Relaxed structures from a DFT study of Cu at the Σ11 (113)[1-10] symmetric tilt grain boundary in bcc Mo

They can include metastable forms and reference structures, such as a clean host or a free molecule. Learned potentials proposed many of the starting structures, and made any amorphous part.

A periodic cell (CuMo168), relaxed in r2SCAN with the first 24 atoms held:
169
Lattice="6.6838 7.3892 0 -6.6838 7.3892 0 0 0 27.1508" pbc="T T T"
Mo -1.114 4.393 0.204
Mo 3.342 4.393 0.204
Mo -5.57 7.175 0.159
Mo -1.114 7.175 0.159
Mo 3.342 7.175 0.159
Mo 1.114 11.782 0.204
Mo -1.114 1.754 0.411
Mo -3.342 9.143 0.411
Mo 1.114 9.143 0.411
Mo -3.342 6.43 1.465
Mo 1.114 6.43 1.465
Mo 5.57 6.43 1.465
Mo -3.342 3.718 1.669
Mo 1.114 3.717 1.669
Mo -1.114 11.107 1.669
Mo -5.57 8.432 25.178
Mo -1.114 8.432 25.178
Mo 3.342 8.432 25.178
Mo 1.114 3.627 25.896
Mo -1.114 11.016 25.896
Mo 3.342 11.016 25.896
Mo -3.342 6.364 26.037
Mo 1.114 6.364 26.037
Mo 5.57 6.364 26.037
Mo -5.57 8.517 2.279
Mo -1.114 8.519 2.277
Mo 3.343 8.518 2.279
Mo -1.114 5.716 2.746
Mo 3.342 5.718 2.744
Mo 1.114 13.106 2.745
Mo -1.115 3.074 3.078
Mo -3.343 10.463 3.077
Mo 1.114 10.463 3.078
Mo -3.341 7.791 3.649
Mo 1.115 7.791 3.65
Mo 5.571 7.791 3.652
Mo -3.342 5.043 4.137
Mo 1.114 5.043 4.136
Mo -1.114 12.433 4.135
Mo 1.116 2.404 4.562
Mo -1.113 9.793 4.561
Mo 3.344 9.793 4.562
Mo -5.57 7.087 5.061
Mo -1.113 7.087 5.058
Mo 3.343 7.087 5.061
Mo -1.113 4.398 5.538
Mo 3.343 4.4 5.532
Mo 1.114 11.788 5.534
Mo -1.115 1.733 5.982
Mo -3.341 9.123 5.979
Mo 1.116 9.124 5.98
Mo -3.34 6.424 6.466
Mo 1.118 6.425 6.467
Mo 5.572 6.422 6.469
Mo -1.112 11.122 6.949
Mo -3.34 3.734 6.953
Mo 1.115 3.733 6.95
Mo -5.572 8.434 7.426
Mo -1.111 8.434 7.427
Mo 3.346 8.437 7.43
Mo -1.113 5.736 7.907
Mo 3.344 5.736 7.913
Mo 1.114 13.121 7.909
Mo -1.113 3.068 8.382
Mo -3.336 10.455 8.36
Mo 1.116 10.458 8.366
Mo -3.338 7.776 8.814
Mo 1.112 7.781 8.812
Mo 5.575 7.776 8.826
Mo -3.345 5.053 9.332
Mo 1.117 5.057 9.326
Mo -1.112 12.451 9.342
Mo 1.121 2.413 9.765
Mo -1.109 9.817 9.773
Mo 3.338 9.803 9.775
Mo -5.568 7.069 10.229
Mo -1.114 7.06 10.232
Mo 3.342 7.07 10.236
Mo -1.112 4.395 10.846
Mo 3.36 4.39 10.845
Mo 1.102 11.787 10.848
Mo -3.319 9.126 11.143
Mo -1.117 1.733 11.177
Mo 1.108 9.14 11.152
Mo 1.147 6.381 11.537
Mo 5.564 6.338 11.582
Mo -3.394 6.366 11.573
Mo 1.176 3.649 12.176
Mo -3.359 3.721 12.236
Mo -1.103 11.146 12.292
Mo -5.585 8.397 12.444
Mo -1.112 8.417 12.448
Mo 3.349 8.404 12.466
Mo -3.359 7.736 13.75
Mo -1.09 2.952 13.759
Cu 0.396 5.343 13.753
Mo -1.967 5.563 13.76
Mo 3.3 5.586 13.782
Mo 5.578 7.563 13.751
Mo 1.125 7.726 13.751
Mo -3.323 10.418 13.757
Mo 1.112 10.404 13.759
Mo 1.265 12.997 13.802
Mo 3.35 8.376 15.045
Mo -5.587 8.373 15.064
Mo -1.109 8.385 15.066
Mo -1.104 11.106 15.225
Mo 1.171 3.626 15.333
Mo 3.328 11.07 15.279
Mo -3.391 6.329 15.934
Mo 5.565 6.299 15.916
Mo 1.147 6.345 15.972
Mo -1.116 1.691 16.337
Mo -3.323 9.085 16.365
Mo 1.108 9.097 16.362
Mo -1.111 4.347 16.672
Mo 3.358 4.343 16.67
Mo 1.104 11.739 16.668
Mo -5.569 7.016 17.271
Mo -1.114 7.009 17.274
Mo 3.343 7.019 17.267
Mo 1.121 2.361 17.749
Mo -1.108 9.764 17.744
Mo 3.34 9.75 17.741
Mo -3.344 4.998 18.182
Mo 1.118 5.003 18.187
Mo -1.111 12.396 18.167
Mo -3.339 7.717 18.698
Mo 1.113 7.722 18.702
Mo 5.575 7.716 18.684
Mo -1.113 3.006 19.136
Mo -3.336 10.393 19.156
Mo 1.116 10.397 19.151
Mo -1.113 5.67 19.601
Mo 3.344 5.67 19.594
Mo 1.114 13.056 19.596
Mo -5.571 8.366 20.081
Mo -1.11 8.365 20.083
Mo 3.347 8.368 20.079
Mo 1.116 3.666 20.566
Mo -1.112 11.056 20.567
Mo 3.344 11.056 20.563
Mo -3.34 6.348 21.046
Mo 1.117 6.349 21.047
Mo 5.572 6.347 21.042
Mo -1.114 1.662 21.533
Mo -3.34 9.052 21.535
Mo 1.118 9.053 21.535
Mo -1.112 4.321 21.979
Mo 3.344 4.323 21.984
Mo 1.114 11.712 21.982
Mo -5.569 6.998 22.438
Mo -1.112 6.997 22.441
Mo 3.344 6.997 22.438
Mo 1.116 2.326 22.947
Mo -1.112 9.715 22.948
Mo 3.343 9.715 22.947
Mo -3.343 4.949 23.394
Mo 1.114 4.948 23.395
Mo -1.114 12.339 23.395
Mo -3.342 7.707 23.842
Mo 1.115 7.707 23.841
Mo 5.571 7.707 23.839
Mo -1.114 2.984 24.482
Mo -3.342 10.373 24.481
Mo 1.114 10.374 24.481
Mo -1.113 5.627 24.772
Mo 3.343 5.629 24.774
Mo 1.115 13.017 24.773

A periodic cell (CuMo167), relaxed in r2SCAN with the first 24 atoms held:
168
Lattice="6.6838 7.3892 0 -6.6838 7.3892 0 0 0 27.1508" pbc="T T T"
Mo -1.114 4.393 0.204
Mo 3.342 4.393 0.204
Mo -5.57 7.175 0.159
Mo -1.114 7.175 0.159
Mo 3.342 7.175 0.159
Mo 1.114 11.782 0.204
Mo -1.114 1.754 0.411
Mo -3.342 9.143 0.411
Mo 1.114 9.143 0.411
Mo -3.342 6.43 1.465
Mo 1.114 6.43 1.465
Mo 5.57 6.43 1.465
Mo -3.342 3.718 1.669
Mo 1.114 3.717 1.669
Mo -1.114 11.107 1.669
Mo -5.57 8.432 25.178
Mo -1.114 8.432 25.178
Mo 3.342 8.432 25.178
Mo 1.114 3.627 25.896
Mo -1.114 11.016 25.896
Mo 3.342 11.016 25.896
Mo -3.342 6.364 26.037
Mo 1.114 6.364 26.037
Mo 5.57 6.364 26.037
Mo -5.57 8.52 2.287
Mo -1.113 8.52 2.286
Mo 3.342 8.52 2.287
Mo -1.115 5.721 2.753
Mo 3.341 5.72 2.753
Mo 1.113 13.11 2.753
Mo -1.115 3.079 3.089
Mo -3.343 10.467 3.088
Mo 1.113 10.468 3.088
Mo -3.342 7.796 3.659
Mo 1.114 7.796 3.659
Mo 5.57 7.796 3.659
Mo -3.343 5.051 4.149
Mo 1.113 5.051 4.149
Mo -1.115 12.44 4.15
Mo 1.115 2.411 4.575
Mo -1.113 9.801 4.575
Mo 3.343 9.801 4.575
Mo -5.57 7.096 5.077
Mo -1.114 7.096 5.074
Mo 3.343 7.096 5.076
Mo -1.114 4.41 5.551
Mo 3.342 4.41 5.552
Mo 1.114 11.799 5.553
Mo -1.113 1.744 5.999
Mo -3.342 9.133 5.999
Mo 1.114 9.133 5.999
Mo -3.342 6.438 6.486
Mo 1.117 6.438 6.486
Mo 5.571 6.436 6.486
Mo -3.342 3.744 6.972
Mo 1.116 3.745 6.973
Mo -1.113 11.133 6.975
Mo -5.572 8.452 7.45
Mo -1.113 8.452 7.449
Mo 3.346 8.452 7.45
Mo 3.344 5.749 7.935
Mo -1.113 5.751 7.929
Mo 1.113 13.138 7.935
Mo -1.112 3.086 8.391
Mo -3.339 10.472 8.393
Mo 1.115 10.471 8.394
Mo -3.343 7.798 8.846
Mo 1.118 7.798 8.847
Mo 5.571 7.796 8.849
Mo -3.344 5.077 9.357
Mo 1.119 5.078 9.357
Mo -1.113 12.468 9.363
Mo 1.117 2.455 9.814
Mo -1.113 9.834 9.812
Mo 3.342 9.844 9.813
Mo -1.113 7.077 10.247
Mo -5.565 7.083 10.255
Mo 3.34 7.084 10.254
Mo -1.112 4.413 10.885
Mo 3.35 4.414 10.897
Mo 1.109 11.802 10.896
Mo -1.112 1.765 11.186
Mo -3.339 9.16 11.191
Mo 1.116 9.159 11.191
Mo 5.572 6.349 11.602
Mo -3.358 6.357 11.587
Mo 1.132 6.357 11.588
Mo -3.328 3.773 12.329
Mo 1.103 3.773 12.329
Mo -1.113 11.144 12.324
Mo -5.562 8.41 12.463
Mo -1.112 8.39 12.465
Mo 3.338 8.41 12.462
Cu -1.103 5.68 13.694
Mo -3.349 7.596 13.748
Mo 1.126 7.599 13.748
Mo 5.572 7.603 13.735
Mo -1.114 2.925 13.77
Mo -3.325 10.37 13.769
Mo 1.099 10.37 13.769
Mo 3.345 5.607 13.942
Mo 1.111 12.995 13.935
Mo -5.561 8.368 15.04
Mo 3.34 8.369 15.039
Mo -1.111 8.328 15.05
Mo -3.319 3.704 15.216
Mo 1.094 3.704 15.217
Mo -1.112 11.064 15.232
Mo -3.344 6.291 15.905
Mo 1.119 6.29 15.903
Mo 5.572 6.283 15.868
Mo -1.111 1.684 16.334
Mo -3.342 9.086 16.328
Mo 1.118 9.085 16.328
Mo -1.112 4.342 16.649
Mo 3.348 4.33 16.646
Mo 1.112 11.72 16.645
Mo -5.562 6.999 17.232
Mo 3.337 6.999 17.232
Mo -1.112 7.002 17.264
Mo 1.115 2.365 17.713
Mo -1.111 9.744 17.718
Mo 3.346 9.755 17.713
Mo -1.113 12.389 18.146
Mo -3.344 4.996 18.157
Mo 1.118 4.997 18.157
Mo -3.346 7.709 18.665
Mo 1.122 7.709 18.665
Mo 5.571 7.705 18.657
Mo -1.112 3 19.128
Mo -3.34 10.387 19.128
Mo 1.115 10.388 19.127
Mo -1.112 5.663 19.586
Mo 3.345 5.66 19.574
Mo 1.114 13.05 19.573
Mo -5.573 8.359 20.059
Mo -1.113 8.361 20.067
Mo 3.348 8.359 20.058
Mo 1.116 3.658 20.548
Mo -1.112 11.047 20.544
Mo 3.343 11.047 20.548
Mo -3.344 6.343 21.028
Mo 1.117 6.343 21.028
Mo 5.571 6.341 21.025
Mo -1.113 1.655 21.516
Mo -3.34 9.045 21.516
Mo 1.116 9.045 21.516
Mo -1.113 4.317 21.969
Mo 3.342 4.319 21.968
Mo 1.114 11.708 21.968
Mo -5.569 6.993 22.425
Mo -1.113 6.992 22.43
Mo 3.343 6.994 22.425
Mo 1.115 2.321 22.936
Mo -1.113 9.712 22.939
Mo 3.344 9.71 22.936
Mo -3.344 4.945 23.385
Mo 1.115 4.946 23.384
Mo -1.115 12.336 23.382
Mo -3.342 7.702 23.832
Mo 1.114 7.703 23.833
Mo 5.57 7.703 23.832
Mo -1.114 2.982 24.471
Mo -3.342 10.37 24.472
Mo 1.114 10.37 24.473
Mo -1.113 5.626 24.766
Mo 3.343 5.626 24.766
Mo 1.115 13.015 24.767

A slab (CuMo167), relaxed in r2SCAN with the first 24 atoms held:
168
Lattice="6.6838 7.3892 0 -6.6838 7.3892 0 0 0 38.97" pbc="T T F"
Mo -5.569 8.437 18.043
Mo -1.113 8.437 18.043
Mo 3.343 8.437 18.043
Mo 1.115 3.625 18.766
Mo -1.113 11.015 18.766
Mo 3.343 11.015 18.766
Mo -3.341 6.361 18.899
Mo 1.115 6.361 18.899
Mo 5.571 6.361 18.899
Mo -1.113 4.411 20.211
Mo 3.343 4.411 20.211
Mo -5.569 7.198 20.186
Mo -1.113 7.197 20.186
Mo 3.343 7.198 20.186
Mo 1.115 11.8 20.211
Mo -1.113 1.77 20.384
Mo -3.341 9.159 20.384
Mo 1.115 9.159 20.384
Mo -3.341 6.44 21.475
Mo 1.115 6.44 21.475
Mo 5.571 6.44 21.475
Mo -3.341 3.725 21.682
Mo 1.115 3.724 21.682
Mo -1.113 11.114 21.682
Mo 5.56 7.748 6.506
Mo 1.122 7.75 6.506
Cu -3.344 7.735 6.591
Mo -1.126 2.92 6.946
Mo 1.124 10.309 6.945
Mo -3.345 10.419 6.952
Mo 3.342 5.611 7.355
Mo -1.175 5.679 7.362
Mo 1.177 13.065 7.363
Mo -5.638 8.315 7.723
Mo -1.048 8.315 7.723
Mo 3.342 8.344 7.704
Mo 1.118 3.646 8.161
Mo -1.116 11.034 8.16
Mo 3.343 10.995 8.172
Mo 1.115 6.348 8.602
Mo 5.569 6.348 8.602
Mo -3.341 6.3 8.664
Mo -3.341 9.072 9.086
Mo -1.111 1.695 9.159
Mo 1.115 9.085 9.159
Mo -1.099 4.373 9.607
Mo 3.343 4.378 9.621
Mo 1.102 11.762 9.606
Mo 3.343 7.046 10.104
Mo -5.571 7.052 10.097
Mo -1.109 7.052 10.097
Mo 1.124 2.332 10.547
Mo -1.122 9.722 10.548
Mo 3.343 9.721 10.564
Mo -3.341 5.003 11.031
Mo 1.115 5.008 11.036
Mo -1.113 12.396 11.036
Mo -3.342 7.692 11.505
Mo 1.108 7.687 11.515
Mo 5.577 7.687 11.515
Mo -1.115 2.989 12.004
Mo -3.34 10.374 11.989
Mo 1.118 10.378 12.004
Mo -1.118 5.673 12.463
Mo 3.343 5.672 12.467
Mo 1.119 13.062 12.462
Mo -5.571 8.367 12.944
Mo -1.111 8.366 12.943
Mo 3.344 8.36 12.947
Mo 1.116 3.656 13.398
Mo -1.114 11.045 13.398
Mo 3.343 11.044 13.414
Mo -3.34 6.343 13.876
Mo 1.115 6.347 13.881
Mo 5.571 6.347 13.881
Mo -1.111 1.654 14.37
Mo -3.34 9.043 14.364
Mo 1.113 9.043 14.37
Mo -1.111 4.323 14.838
Mo 3.343 4.324 14.836
Mo 1.114 11.713 14.838
Mo -5.568 7.001 15.293
Mo -1.113 7.002 15.293
Mo 3.343 7.003 15.295
Mo 1.117 2.326 15.81
Mo -1.114 9.715 15.81
Mo 3.344 9.716 15.809
Mo -3.341 4.948 16.248
Mo 1.115 4.944 16.244
Mo -1.114 12.334 16.244
Mo -3.341 7.699 16.692
Mo 1.114 7.7 16.694
Mo 5.572 7.7 16.694
Mo -1.114 2.98 17.334
Mo -3.342 10.368 17.332
Mo 1.114 10.369 17.333
Mo -1.112 5.627 17.64
Mo 3.343 5.628 17.64
Mo 1.115 13.017 17.64
Mo -5.568 8.527 22.313
Mo -1.112 8.527 22.312
Mo 3.343 8.527 22.312
Mo -1.113 5.727 22.773
Mo 3.342 5.727 22.774
Mo 1.114 13.116 22.773
Mo -1.113 3.087 23.093
Mo -3.341 10.477 23.093
Mo 1.115 10.477 23.093
Mo -3.341 7.812 23.676
Mo 1.115 7.812 23.676
Mo 5.571 7.812 23.676
Mo -3.341 5.069 24.159
Mo 1.115 5.069 24.159
Mo -1.113 12.458 24.159
Mo 1.116 2.427 24.593
Mo -1.112 9.816 24.593
Mo 3.344 9.816 24.593
Mo -5.568 7.113 25.101
Mo -1.112 7.113 25.1
Mo 3.344 7.113 25.101
Mo -1.113 4.42 25.574
Mo 3.342 4.42 25.574
Mo 1.114 11.809 25.574
Mo -1.112 1.758 26.015
Mo -3.34 9.147 26.015
Mo 1.116 9.147 26.015
Mo -3.34 6.449 26.493
Mo 1.116 6.45 26.493
Mo 5.571 6.449 26.493
Mo -3.34 3.765 26.972
Mo 1.116 3.765 26.972
Mo -1.112 11.155 26.973
Mo -5.568 8.459 27.46
Mo -1.112 8.459 27.46
Mo 3.344 8.459 27.46
Mo -1.112 5.78 27.945
Mo 3.344 5.779 27.945
Mo 1.116 13.169 27.945
Mo -1.112 3.105 28.415
Mo -3.34 10.494 28.415
Mo 1.116 10.494 28.415
Mo -3.339 7.828 28.869
Mo 1.117 7.828 28.869
Mo 5.572 7.828 28.869
Mo -3.34 5.155 29.365
Mo 1.116 5.155 29.365
Mo -1.112 12.544 29.365
Mo 1.116 2.473 29.816
Mo -1.112 9.862 29.816
Mo 3.344 9.863 29.816
Mo -5.569 7.131 30.364
Mo -1.113 7.131 30.364
Mo 3.343 7.131 30.364
Mo -1.113 4.404 30.817
Mo 3.343 4.404 30.817
Mo 1.115 11.793 30.817
Mo -1.113 1.718 31.27
Mo -3.341 9.108 31.27
Mo 1.115 9.107 31.27
Mo -3.341 6.388 31.605
Mo 1.115 6.388 31.605
Mo 5.571 6.388 31.605
Mo 1.114 3.686 32.036
Mo -1.114 11.076 32.036
Mo 3.342 11.076 32.036
Mo -5.57 8.512 32.46
Mo -1.114 8.512 32.46
Mo 3.342 8.511 32.46

A slab (CuMo167), relaxed in r2SCAN with the first 24 atoms held:
168
Lattice="6.6838 7.3892 0 -6.6838 7.3892 0 0 0 38.97" pbc="T T F"
Mo -5.569 8.437 18.043
Mo -1.113 8.437 18.043
Mo 3.343 8.437 18.043
Mo 1.115 3.625 18.766
Mo -1.113 11.015 18.766
Mo 3.343 11.015 18.766
Mo -3.341 6.361 18.899
Mo 1.115 6.361 18.899
Mo 5.571 6.361 18.899
Mo -1.113 4.411 20.211
Mo 3.343 4.411 20.211
Mo -5.569 7.198 20.186
Mo -1.113 7.197 20.186
Mo 3.343 7.198 20.186
Mo 1.115 11.8 20.211
Mo -1.113 1.77 20.384
Mo -3.341 9.159 20.384
Mo 1.115 9.159 20.384
Mo -3.341 6.44 21.475
Mo 1.115 6.44 21.475
Mo 5.571 6.44 21.475
Mo -3.341 3.725 21.682
Mo 1.115 3.724 21.682
Mo -1.113 11.114 21.682
Mo -3.286 7.689 6.537
Mo 1.053 7.689 6.536
Mo 5.567 7.739 6.504
Mo -1.115 2.825 6.931
Mo -3.344 10.311 6.948
Mo 1.111 10.313 6.95
Cu -1.116 5.635 7.373
Mo 3.344 5.605 7.379
Mo 1.111 12.995 7.379
Mo -5.552 8.331 7.686
Mo -1.116 8.35 7.721
Mo 3.32 8.331 7.687
Mo 1.079 3.637 8.168
Mo -1.115 11.029 8.16
Mo 3.375 11.027 8.167
Mo -3.354 6.369 8.617
Mo 1.124 6.37 8.615
Mo 5.569 6.371 8.622
Mo -1.114 1.676 9.158
Mo -3.348 9.091 9.151
Mo 1.12 9.091 9.151
Mo -1.114 4.366 9.64
Mo 3.341 4.374 9.607
Mo 1.115 11.764 9.608
Mo -5.566 7.048 10.101
Mo -1.115 7.021 10.076
Mo 3.337 7.049 10.1
Mo 1.119 2.329 10.543
Mo 3.337 9.719 10.542
Mo -1.115 9.721 10.557
Mo -3.337 5.005 11.039
Mo 1.109 5.005 11.041
Mo -1.115 12.394 11.033
Mo -3.341 7.682 11.516
Mo 1.111 7.683 11.516
Mo 5.569 7.691 11.525
Mo -1.114 2.987 11.999
Mo -3.343 10.378 12.01
Mo 1.114 10.378 12.01
Mo -1.114 5.675 12.473
Mo 3.336 5.666 12.462
Mo 1.118 13.055 12.462
Mo -5.574 8.364 12.944
Mo -1.114 8.356 12.932
Mo 3.347 8.364 12.943
Mo 1.112 3.653 13.396
Mo -1.114 11.046 13.403
Mo 3.344 11.043 13.395
Mo -3.341 6.348 13.883
Mo 1.114 6.348 13.883
Mo 5.571 6.342 13.878
Mo -1.114 1.656 14.381
Mo -3.341 9.047 14.369
Mo 1.114 9.046 14.369
Mo -1.114 4.321 14.836
Mo 3.342 4.325 14.842
Mo 1.114 11.714 14.843
Mo -5.569 7.001 15.292
Mo -1.114 7.006 15.295
Mo 3.342 7.001 15.292
Mo 1.115 2.325 15.811
Mo -1.113 9.714 15.807
Mo 3.342 9.714 15.811
Mo -3.342 4.944 16.243
Mo 1.114 4.944 16.243
Mo -1.114 12.335 16.245
Mo -3.341 7.701 16.696
Mo 1.114 7.701 16.696
Mo 5.57 7.697 16.69
Mo -1.114 2.982 17.34
Mo -3.341 10.37 17.333
Mo 1.113 10.37 17.332
Mo -1.113 5.627 17.639
Mo 3.342 5.628 17.643
Mo 1.115 13.018 17.644
Mo -5.568 8.526 22.313
Mo -1.112 8.527 22.312
Mo 3.344 8.526 22.312
Mo -1.113 5.727 22.773
Mo 3.342 5.727 22.773
Mo 1.114 13.116 22.773
Mo -1.113 3.087 23.093
Mo -3.341 10.477 23.093
Mo 1.115 10.476 23.093
Mo -3.341 7.811 23.676
Mo 1.115 7.812 23.676
Mo 5.571 7.811 23.677
Mo -3.341 5.069 24.159
Mo 1.115 5.068 24.159
Mo -1.113 12.458 24.159
Mo 1.116 2.426 24.593
Mo -1.112 9.816 24.593
Mo 3.344 9.816 24.593
Mo -5.568 7.112 25.101
Mo -1.112 7.112 25.1
Mo 3.344 7.112 25.1
Mo -1.113 4.419 25.574
Mo 3.342 4.419 25.574
Mo 1.114 11.809 25.574
Mo -1.112 1.757 26.015
Mo -3.34 9.146 26.015
Mo 1.116 9.146 26.014
Mo -3.34 6.449 26.492
Mo 1.115 6.449 26.492
Mo 5.571 6.449 26.493
Mo -3.34 3.765 26.972
Mo 1.115 3.765 26.972
Mo -1.112 11.154 26.972
Mo -5.568 8.458 27.46
Mo -1.112 8.458 27.459
Mo 3.343 8.458 27.46
Mo -1.112 5.779 27.945
Mo 3.344 5.779 27.945
Mo 1.116 13.168 27.945
Mo -1.112 3.104 28.415
Mo -3.34 10.494 28.414
Mo 1.116 10.494 28.414
Mo -3.34 7.827 28.868
Mo 1.116 7.827 28.868
Mo 5.572 7.827 28.868
Mo -3.34 5.155 29.364
Mo 1.116 5.155 29.364
Mo -1.112 12.544 29.364
Mo 1.116 2.473 29.816
Mo -1.112 9.862 29.816
Mo 3.344 9.862 29.816
Mo -5.569 7.131 30.364
Mo -1.113 7.131 30.364
Mo 3.343 7.131 30.364
Mo -1.113 4.403 30.817
Mo 3.342 4.403 30.817
Mo 1.114 11.792 30.817
Mo -1.113 1.718 31.27
Mo -3.341 9.107 31.27
Mo 1.115 9.107 31.27
Mo -3.341 6.387 31.605
Mo 1.115 6.387 31.605
Mo 5.571 6.387 31.605
Mo 1.114 3.686 32.036
Mo -1.114 11.075 32.036
Mo 3.342 11.075 32.036
Mo -5.57 8.511 32.459
Mo -1.114 8.511 32.459
Mo 3.342 8.511 32.459

A slab (CuMo168), relaxed in r2SCAN with the first 24 atoms held:
169
Lattice="6.6838 7.3892 0 -6.6838 7.3892 0 0 0 38.97" pbc="T T F"
Mo -5.569 8.437 18.043
Mo -1.113 8.437 18.043
Mo 3.343 8.437 18.043
Mo 1.115 3.625 18.766
Mo -1.113 11.015 18.766
Mo 3.343 11.015 18.766
Mo -3.341 6.361 18.899
Mo 1.115 6.361 18.899
Mo 5.571 6.361 18.899
Mo -1.113 4.411 20.211
Mo 3.343 4.411 20.211
Mo -5.569 7.198 20.186
Mo -1.113 7.197 20.186
Mo 3.343 7.198 20.186
Mo 1.115 11.8 20.211
Mo -1.113 1.77 20.384
Mo -3.341 9.159 20.384
Mo 1.115 9.159 20.384
Mo -3.341 6.44 21.475
Mo 1.115 6.44 21.475
Mo 5.571 6.44 21.475
Mo -3.341 3.725 21.682
Mo 1.115 3.724 21.682
Mo -1.113 11.114 21.682
Mo -3.338 7.732 6.512
Mo 1.118 7.732 6.512
Mo 5.574 7.732 6.512
Mo -1.111 2.906 6.932
Mo -3.338 10.295 6.932
Mo 1.117 10.295 6.932
Mo -1.11 5.605 7.366
Mo 3.346 5.605 7.366
Mo 1.118 12.994 7.366
Mo -5.565 8.331 7.699
Mo -1.109 8.331 7.699
Mo 3.347 8.331 7.699
Mo 1.119 3.625 8.156
Mo -1.109 11.014 8.156
Mo 3.347 11.014 8.156
Mo -3.337 6.354 8.604
Mo 1.119 6.354 8.604
Mo 5.575 6.354 8.604
Mo -1.108 1.695 9.156
Mo -3.336 9.084 9.156
Mo 1.12 9.084 9.156
Mo -1.108 4.376 9.604
Mo 3.348 4.376 9.604
Mo 1.12 11.765 9.604
Mo -5.565 7.047 10.102
Mo -1.109 7.047 10.102
Mo 3.347 7.047 10.102
Mo 1.119 2.328 10.552
Mo -1.109 9.717 10.552
Mo 3.347 9.717 10.552
Mo -3.337 5.002 11.034
Mo 1.119 5.002 11.034
Mo -1.109 12.392 11.034
Mo -3.338 7.683 11.514
Mo 1.118 7.683 11.514
Mo 5.574 7.683 11.514
Mo -1.11 2.987 12.007
Mo -3.338 10.377 12.007
Mo 1.118 10.377 12.007
Mo -1.111 5.666 12.464
Mo 3.345 5.666 12.464
Mo 1.117 13.055 12.464
Mo -5.566 8.362 12.944
Mo -1.11 8.362 12.944
Mo 3.346 8.362 12.944
Mo 1.117 3.652 13.4
Mo -1.111 11.041 13.4
Mo 3.345 11.041 13.4
Mo -3.338 6.345 13.88
Mo 1.118 6.345 13.88
Mo 5.574 6.345 13.88
Mo -1.111 1.653 14.368
Mo -3.339 9.042 14.368
Mo 1.117 9.042 14.368
Mo -1.111 4.323 14.841
Mo 3.345 4.323 14.841
Mo 1.117 11.713 14.841
Mo -5.567 7 15.293
Mo -1.111 7.001 15.293
Mo 3.345 7.001 15.293
Mo 1.117 2.324 15.811
Mo -1.111 9.714 15.811
Mo 3.345 9.714 15.811
Mo -3.34 4.944 16.243
Mo 1.115 4.944 16.243
Mo -1.112 12.333 16.243
Mo -3.34 7.697 16.695
Mo 1.116 7.697 16.695
Mo 5.571 7.697 16.695
Mo -1.113 2.979 17.333
Mo -3.341 10.368 17.333
Mo 1.115 10.368 17.333
Mo -1.112 5.627 17.643
Mo 3.343 5.627 17.643
Mo 1.115 13.016 17.643
Mo -5.568 8.526 22.312
Mo -1.112 8.527 22.312
Mo 3.344 8.526 22.312
Mo -1.113 5.726 22.773
Mo 3.342 5.726 22.773
Mo 1.114 13.115 22.773
Mo -1.112 3.086 23.093
Mo -3.341 10.475 23.092
Mo 1.114 10.476 23.093
Mo -3.341 7.809 23.675
Mo 1.115 7.81 23.676
Mo 5.571 7.81 23.677
Mo -3.341 5.065 24.157
Mo 1.116 5.067 24.158
Mo -1.113 12.457 24.158
Mo 1.117 2.424 24.594
Mo -1.113 9.813 24.594
Mo 3.344 9.812 24.593
Mo -5.568 7.11 25.099
Mo -1.112 7.11 25.098
Mo 3.344 7.11 25.101
Mo -1.113 4.415 25.571
Mo 3.343 4.42 25.574
Mo 1.114 11.804 25.571
Mo -1.112 1.754 26.014
Mo -3.34 9.147 26.011
Mo 1.116 9.143 26.014
Mo -3.34 6.447 26.492
Mo 1.116 6.447 26.495
Mo 5.572 6.447 26.495
Mo -3.34 3.76 26.972
Mo 1.116 3.765 26.971
Mo -1.113 11.154 26.97
Mo -5.566 8.457 27.461
Mo -1.114 8.457 27.461
Mo 3.344 8.452 27.462
Mo -1.109 5.78 27.948
Mo 1.113 13.169 27.948
Mo 3.344 5.774 27.954
Mo -1.111 3.101 28.413
Mo -3.34 10.493 28.412
Mo 1.115 10.491 28.413
Mo -3.34 7.813 28.849
Mo 1.115 7.825 28.873
Mo 5.573 7.825 28.873
Mo -3.34 5.15 29.361
Mo 1.118 5.151 29.369
Mo -1.115 12.541 29.369
Mo 1.113 2.472 29.811
Mo -1.109 9.861 29.81
Mo 3.344 9.85 29.817
Mo -5.575 7.12 30.363
Mo -1.107 7.12 30.364
Mo 3.343 7.13 30.369
Mo -1.132 4.404 30.807
Mo 3.343 4.416 30.847
Mo 1.134 11.794 30.807
Mo -3.341 9.083 31.238
Mo -1.113 1.715 31.276
Mo 1.115 9.104 31.276
Mo -3.34 6.375 31.594
Mo 1.083 6.389 31.608
Mo 5.604 6.39 31.608
Mo 3.342 11.065 32.033
Mo 1.093 3.693 32.059
Mo -1.093 11.083 32.06
Mo 3.342 8.503 32.467
Mo -5.54 8.576 32.48
Mo -1.142 8.577 32.48
Cu -3.341 10.483 33.319
